Simulation summary

[r2SCAN meta-GGA] Cd-Zn compound CdZn7 (Fm-3m, No. 225) (remark: doubtful): D_calc = 7.672 g/cc
[GGA-PBEsol] MoPt2Cu (I4/mmm): electronic DOS in a window of about ±0.2 eV centered on the Fermi energy = 0.793 states/eV per atom, mean carrier speed at the Fermi energy = 3.114 10⁵ m/s
[DFT-LDA] CaIn (Pm-3m): average volume per atom = 26 Å³ per atom
[AM05] InAlAsSb (P2_1/m, No. 11) (remark: doubtful: it includes the strain energy of another functional's geometry): formation energy per atom = 0.0 eV atom⁻¹
[SCAN+rVV10] Ni-Ir compound NiIr5 (Cmmm, No. 65), (001) biaxial strain, ε∥ = +2%, ε⊥ = 0: electronic DOS in a window of about ±0.2 eV centered on the Fermi energy = 1.253 states/eV per atom
[HSE06 hybrid DFT] TaMnSe5 (tantalum manganese selenide) (P2_1/m, No. 11) (remark: not the ground state): electronic DOS in a window of about ±0.4 eV centered on the Fermi energy = 0.157 states/eV per atom, spin polarization near EF = 58.24 %, largest single-site spin moment (m_max) = 4.036 Bohr magnetons
[GGA-PBEsol] Mn2Ni3 (R-3m) (remark: doubtful: the run may have ended in a false, metastable or unconverged electronic or spin state): formation energy per atom = 0.0 eV atom⁻¹
[r2SCAN meta-GGA] Cd4SSe2Te (P4/mmm): calculated band gap = 0.0 eV
[DFT-LDA] Pd-Al compound Pd4Al (I4/m, No. 87): electronic DOS in a window of about ±0.2 eV centered on the Fermi energy = 0.549 states/eV per atom
[GGA-PBEsol] Hf3ZrBi2P2 (hafnium zirconium bismuth phosphide) (P3m1, No. 156): formation energy per atom = -0.9 eV atom⁻¹
[rev-vdW-DF2] In4AlN4Sb (R3m, No. 160): electronic DOS in a window of about ±0.2 eV centered on the Fermi energy = 0.153 states/eV per atom
[r2SCAN+D3(BJ)] Sc4SSe3Te2 (R3m, No. 160): formation energy per atom = -1.8 eV atom⁻¹